With EAM (force field), we obtain for TaMo2 (P4/mmm, No. 123) a volume of 16.3 Å3/atom.

Calculations on AuCu2Al3 (P4/mmm, No. 123) with DFT-r2SCAN yield a volume of 14.2 Å3/atom.

Calculations on Ba4Al (I4/m, No. 87) with PET-OMAD-S (machine-learned potential) yield a volume of 47.8 Å3/atom.

With DFT-PBEsol, we obtain for MgCd3Zn2Te5S (Cm) a volume of 29.9 Å3/atom.

Calculations on FeSeS (P2/m, No. 10) with DFT-PBEsol yield a volume of 14.6 Å3/atom.

With DFT-PBEsol, we obtain for HfZr3Co4Zn4 (Cm, No. 8) a volume of 14.8 Å3/atom.

With mBEEF, we obtain for RbCrSe2 (R3m, No. 160) a volume of 25.2 Å3/atom.

Calculations on Rh3Pd (I4/mmm) with DFT-PBEsol yield a volume of 13.7 Å3/atom.

Calculations on Ir3Ga2Al (P4/mmm, No. 123) with PET-MAD-S 1.6 (machine-learned potential) yield a volume of 13.7 Å3/atom.

With PBEsol+D3(BJ), we obtain for BaHgAsF (P4/nmm, No. 129) a volume of 21.3 Å3/atom.

With rev-vdW-DF2, we obtain for Hf3ZrSn2S4Se8 (Cm) a volume of 24.4 Å3/atom.

Calculations on CsHfTe2 (R3m, No. 160) with BEEF-vdW yield a volume of 35.3 Å3/atom.

Calculations on IrAg2NiAl4 (Fmm2, No. 42) with PET-OMat-S (machine-learned potential) yield a volume of 14.5 Å3/atom.

With DFT-HSE06, we obtain for BaSr3Sn2Te6 (P1, No. 1) a volume of 37.6 Å3/atom.

With DFT-r2SCAN, we obtain for Ru5Ni (R32, No. 155) a volume of 13.0 Å3/atom.

With HISS, we obtain for Pt3Cu2 (C2/m, No. 12) a volume of 13.9 Å3/atom.

Calculations on HfZrVTe4Se2 (P1, No. 1) with rVV10 yield a volume of 28.1 Å3/atom.

Calculations on Y2NiP (Amm2, No. 38) with SevenNet-0 (machine-learned potential) yield a volume of 20.4 Å3/atom.

Calculations on GaAl3N2SbAs (Cm, No. 8) with DFT-PBEsol yield a volume of 17.1 Å3/atom.

With DFT (LDA), we obtain for 9R-BaGeO3 a volume of 12.7 Å3/atom.

With DFT-r2SCAN, we obtain for Nb2Ru3Al (P4/mmm, No. 123) a volume of 15.0 Å3/atom.

Calculations on TiMo (Pm-3m, No. 221) with PET-OMat-S (machine-learned potential) yield a volume of 15.8 Å3/atom.

With r²SCAN+D3(BJ), we obtain for Cd5HgO6 (C2/m) a volume of 13.3 Å3/atom.

With DFT-PBEsol, we obtain for Ce3SnS8 (Pm-3m) a volume of 22.5 Å3/atom.